Simulation summary

Crystal  Space group  System  experiment  Method  Remark  Result
monoclinic strontium chromate  -  single point on the r2SCAN geometry  band gap 2.44 eV  G₀W₀@r2SCAN, plus r2SCAN's shift by spin-orbit coupling  -  calculated band gap 5.06 eV
CaAuSb  P6₃mc  -  -  r2SCAN with spin–orbit coupling  The undoped crystal's own electrons and holes change the coefficient by 10 μV/K or more up to 10²⁰ per cm³ at 300 K, up to 10²⁰ at 600 K and up to 10²⁰ at 900 K, and the second set's often at heavier doping and lower temperature too. Those values, of which some even have their sign reversed, hang on the overlap, and on giving electrons and holes the same relaxation time. r2SCAN can close a real gap  Seebeck tensor component Scc at 600 K without doping 26 uV/K; Seebeck tensor component Scc at 900 K without doping -19 uV/K